Computed values

With mBJ, we obtain for Na3MnCPO7 (space group P21/m) (-0.8% uniaxial strain along [010]) a largest on-site spin moment of 4.590 μB. Calculations on Rb2Co3SnF12 (space group R-3m) with r2SCAN yield a largest on-site spin moment of 2.770 μB. With PBE+U, we obtain for Li2CuCoO3 (space group P42/mnm) a largest on-site spin moment of 2.070 μB. With rev-vdW-DF2, we obtain for TiMo2ReS8 (space group P3m1) a largest on-site spin moment of 0.438 μB. With PBE, we obtain for V2CoP2 (space group Pnnm) a largest on-site spin moment of 0.000 μB. Calculations on Ba4Fe6WO16 (space group C2) with r2SCAN yield a largest on-site spin moment of 3.950 μB. With PBE+U, we obtain for Ba2NiCo2O6 (space group R-3m) a largest on-site spin moment of 2.840 μB. Calculations on a freestanding sheet of VCrI6 with revPBE yield a largest on-site spin moment of 2.822 μB. With PBE+U, we obtain for SrVFeO4 (space group Cm) a largest on-site spin moment of 4.130 μB. Calculations on Gd4CoGa12 (space group Im-3m) with PBE+U yield a largest on-site spin moment of 6.930 μB. Calculations on CoSbO3 (space group P4mm) (+1.6% biaxial strain in the (001) plane) with rev-vdW-DF2 yield a largest on-site spin moment of 2.548 μB, a strain-induced change in total energy of 4.031 meV/atom and a ⟨σ_∥⟩ (tension positive) of 3.307 GPa. Calculations on Ni9GaAl2 (space group P4/mmm) ([100] axis strained uniaxially by +1%) with LDA yield a largest on-site spin moment of 0.116 μB, a strain-induced change in total energy of 0.450 meV/atom and a uniaxial tensile stress (negative in compression) of 1.383 GPa. With WC, we obtain for NaNiF3 (space group Cmcm) a largest on-site spin moment of 1.694 μB. Experimentally, NaNiF3 (perovskite, Pnma) has an ordered moment of 2.2 μB (for Ni, neutron diffraction). With r2SCAN, we obtain for Cr3ZnFe8O16 (space group P-4m2) a largest on-site spin moment of 4.070 μB. Calculations on CuFeRh2F12 (space group P-1) with r2SCAN yield a largest on-site spin moment of 3.995 μB. With WC, we obtain for MgNi3O4 (space group R-3m) a largest on-site spin moment of 1.288 μB.